First-principles data

| Formula | Symmetry | Case | Theory | Remark | Result | lab value |
|---|---|---|---|---|---|---|
| ScTeSe4 | C2/m | atomically thin sheet, 2 ML | HSE06+D3(BJ) | - | density of states within about 0.2 eV of the Fermi level 0.393 states/eV per atom | - |
| (110) intermetallic MgScZr2 surface | Pmm2 | film thickness 7.7 Å | DFT-r2SCAN | - | density of states within about 0.2 eV of the Fermi level 1.327 states/eV per atom | - |
| (111) intermetallic Pd3Ag surface | Pm-3m | film thickness 4.5 Å | DFT-HSE06 | doubtful | density of states within about 0.2 eV of the Fermi level 0.929 states/eV per atom | - |
| (010) intermetallic Ca2Pd2Bi surface | C2/c | film thickness 5.6 Å | r²SCAN+SOC | doubtful | density of states within about 0.2 eV of the Fermi level 0.415 states/eV per atom | - |
| intermetallic RuIr2NiAl4 | P4mm | - | SOGGA | - | density of states within about 0.2 eV of the Fermi level 0.225 states/eV per atom | - |
| calcium copper germanide CaCu2Ge | P63/mmc | - | DFT-r2SCAN | - | density of states within about 0.2 eV of the Fermi level 0.350 states/eV per atom | - |
| (110) half-Heusler ZrRuSb surface | - | film thickness 19.9 Å | DFT-r2SCAN | - | density of states within about 0.2 eV of the Fermi level 1.107 states/eV per atom | - |
| (110) intermetallic Ag4CuAl3 surface | P2/m | film thickness 4.9 Å | DFT-r2SCAN | - | density of states within about 0.2 eV of the Fermi level 0.321 states/eV per atom | - |
| fluorite-type PtAl2 | Fm-3m | (311) surface, 14.2 Å film | DFT-r2SCAN | - | density of states within about 0.2 eV of the Fermi level 0.413 states/eV per atom | - |
| (10-11) intermetallic Ir4Rh surface | R-3m | film thickness 7.0 Å | DFT-HSE06 | - | density of states within about 0.2 eV of the Fermi level 0.845 states/eV per atom | - |
| intermetallic Rh7Ni2 | P-31m | - | vdW-DF-C09 | - | density of states within about 0.2 eV of the Fermi level 1.715 states/eV per atom; spin polarisation near the Fermi level 1.75 %; largest spin moment on one atom 0.306 μB | - |
| magnesium yttrium carbide Mg2Y6C | C2/m | - | DFT-r2SCAN | - | density of states within about 0.2 eV of the Fermi level 0.659 states/eV per atom | - |
| barium zinc germanide BaZnGe | P63/mmc | - | MS-B86bl | - | density of states within about 0.2 eV of the Fermi level 0.255 states/eV per atom | - |
| CoSn | P63/mmc | (10-10) surface, 10.0 Å film | DFT-r2SCAN | - | density of states within about 0.2 eV of the Fermi level 0.985 states/eV per atom | - |
| dysprosium copper silicide DyCu2Si2 | I4/mmm | - | DFT-r2SCAN | - | density of states within about 0.2 eV of the Fermi level 1.287 states/eV per atom; spin polarisation near the Fermi level -80.09 %; largest spin moment on one atom 4.733 μB | ordered moment = 8.3 μB (for Dy) |
| (10-11) intermetallic Ca4Pt3 surface | R-3m | film thickness 8.3 Å | r²SCAN+SOC | - | density of states within about 0.2 eV of the Fermi level 0.542 states/eV per atom | - |
| intermetallic ScPtPdIn | F-43m | - | DFT-r2SCAN | - | density of states within about 0.2 eV of the Fermi level 0.446 states/eV per atom; mean Fermi velocity 7.075 10⁵ m/s | - |
| barium hafnium phosphide BaHfP2 | R-3m | - | DFT-r2SCAN | - | density of states within about 0.2 eV of the Fermi level 0.126 states/eV per atom | - |
| platinum palladium telluride Pt2PdTe6 | P-31m | - | DFT-r2SCAN | - | density of states within about 0.2 eV of the Fermi level 0.342 states/eV per atom | - |
| intermetallic LaScPd2Ga2 | - | (10-10)-cut slab, ca. 12 Å thick, outermost gallium exchanged for indium | HISS | - | density of states within about 0.2 eV of the Fermi level 0.500 states/eV per atom | - |
| scandium rhodium silicide ScRh2Si | I4/mmm | (100) surface plane, film thickness 8.2 Å | optB88-vdW | - | density of states within about 0.2 eV of the Fermi level 0.450 states/eV per atom | - |
| CaCo2Si2N | I4/mmm | (100) surface, 5.5 Å film | DFT-HSE06 | - | density of states within about 0.2 eV of the Fermi level 0.294 states/eV per atom | - |
| (10-11) intermetallic Ni2CuSn4 surface | R-3m | film thickness 7.1 Å | DFT-HSE06 | - | density of states within about 0.2 eV of the Fermi level 0.368 states/eV per atom | - |
| Rh3Cu | I4/mmm | (100) surface, 3.7 Å film | HSE03 | - | density of states within about 0.2 eV of the Fermi level 1.108 states/eV per atom | - |
| (10-10) intermetallic Y3RhAl3Sn2 surface | P-62m | film thickness 18.6 Å | DFT-PBEsol | - | density of states within about 0.2 eV of the Fermi level 0.407 states/eV per atom | - |
| intermetallic CuInSn | F-43m | - | HISS | - | density of states within about 0.2 eV of the Fermi level 0.301 states/eV per atom; mean Fermi velocity 13.47 10⁵ m/s | - |
| (100) intermetallic Fe2IrRh6 surface | C2/m | film thickness 12.4 Å | DFT-HSE06 | - | density of states within about 0.2 eV of the Fermi level 0.696 states/eV per atom; spin polarisation near the Fermi level -8.15 %; largest spin moment on one atom 3.618 μB | - |
| (111) intermetallic PuRh3 surface | Pm-3m | film thickness 6.8 Å | DFT-HSE06 | - | density of states within about 0.2 eV of the Fermi level 0.932 states/eV per atom | - |
| hafnium rhodium antimonide Hf5RhSb2 | I4/mcm | (101) surface plane, film thickness 12.2 Å | DFT-PBEsol | - | density of states within about 0.2 eV of the Fermi level 1.004 states/eV per atom | - |
| cobalt zinc silicide Co2ZnSi | - | (110)-cut slab, thickness ≈ 11 Å, indices referred to the ordered cell | DFT-r2SCAN | - | density of states within about 0.2 eV of the Fermi level 0.676 states/eV per atom | - |
| (10-11) intermetallic AuAg4 surface | R-3m | film thickness 4.9 Å | HSE12s | - | density of states within about 0.2 eV of the Fermi level 0.253 states/eV per atom | - |
| intermetallic La2Au2Al | P4/mbm | - | optB88-vdW | - | density of states within about 0.2 eV of the Fermi level 0.735 states/eV per atom | - |